{"formula": "orthorhombic strontium lanthanum copper oxide Sr3LaCu4O8", "sg": "#26", "xc": "r2SCAN", "single-crystal elastic constant C11 [GPa]": 233, "single-crystal elastic constant C12 [GPa]": 78.5, "single-crystal elastic constant C13 [GPa]": 73.9, "single-crystal elastic constant C22 [GPa]": 158, "single-crystal elastic constant C23 [GPa]": 88.1, "single-crystal elastic constant C33 [GPa]": 162}
{"formula": "hexagonal zirconium tin carbide Zr4SnC3", "sg": "#194", "xc": "r2SCAN", "single-crystal elastic constant C11 [GPa]": 343, "single-crystal elastic constant C12 [GPa]": 86.9, "single-crystal elastic constant C13 [GPa]": 92.2, "single-crystal elastic constant C33 [GPa]": 306, "single-crystal elastic constant C44 [GPa]": 114}
{"formula": "rhombohedral Ta2NiAl3 intermetallic", "sg": "#166", "xc": "r2SCAN", "single-crystal elastic constant C11 [GPa]": 350, "single-crystal elastic constant C12 [GPa]": 82.3, "single-crystal elastic constant C13 [GPa]": 102, "single-crystal elastic constant C33 [GPa]": 383, "single-crystal elastic constant C44 [GPa]": 133, "single-crystal elastic constant C14 [GPa]": -1.9}
{"formula": "orthorhombic CaPtIn intermetallic", "sg": "#62", "xc": "r2SCAN", "single-crystal elastic constant C11 [GPa]": 107, "single-crystal elastic constant C12 [GPa]": 61.1, "single-crystal elastic constant C13 [GPa]": 55.8, "single-crystal elastic constant C22 [GPa]": 107, "single-crystal elastic constant C23 [GPa]": 82.0, "single-crystal elastic constant C33 [GPa]": 131}